First-principles data

Compound & Space group & Functional & Colour CIELAB (L*) & Colour CIELAB (a*) & Colour CIELAB (b*) & Colour CIELAB (C*) \\
\hline
CV$_{6}$Zn$_{2}$ & P$\bar{6}$2m & DFT (r2SCAN) & 80 & 3 & 0.00 & 3 \\
B$_{2}$Cu$_{2}$N$_{3}$Y$_{3}$ & I4/mmm & DFT (r2SCAN) & 57 & 16 & 3 & 16 \\
RhS$_{4}$Y$_{5}$ & I4/mmm & DFT (r2SCAN) & 65 & 13 & -5 & 14 \\
Cu$_{4}$GaGe$_{3}$Y$_{2}$ & P$\bar{4}$m2 & DFT (r2SCAN) & 77 & -1 & 2 & 2 \\
CoAl2 & Fd-3m & DFT (r2SCAN) & 75 & 1 & 3 & 3 \\
Mg$_{3}$N$_{6}$TaTi$_{2}$ & C2/m & DFT (r2SCAN) & 59 & -2 & -13 & 13 \\
BaMg$_{2}$Sn$_{2}$Sr & P$\bar{3}$m1 & DFT (r2SCAN) & 78 & -3 & 9 & 9 \\
AgAu$_{9}$Mg$_{2}$ & P4/mmm & DFT (r2SCAN) & 85 & 10 & 15 & 18 \\
CoPt$_{3}$ & P$\bar{6}$m2 & DFT (r2SCAN) & 85 & 1 & 1 & 2 \\
Cu$_{4}$GePd & C2/m & DFT (r2SCAN) & 82 & 3 & 6 & 6 \\
Ag$_{2}$LaZn & Cmcm & DFT (r2SCAN) & 84 & -2 & 7 & 8 \\
HfNbSn$_{4}$ & I4/mcm & DFT (r2SCAN) & 78 & 1 & 1 & 1 \\
TmRuSi & Pnma & DFT (r2SCAN) & 74 & 1 & 2 & 3 \\
Mg4RhIn3 & P4/mmm & DFT (r2SCAN) & 88 & 6 & -1 & 6 \\
AgAu$_{4}$Pt & Cmmm & DFT (r2SCAN) & 82 & 1 & 5 & 5 \\
CrRh$_{3}$S$_{4}$ & P$\bar{4}$3m & DFT (r2SCAN) & 78 & -3 & 6 & 7 \\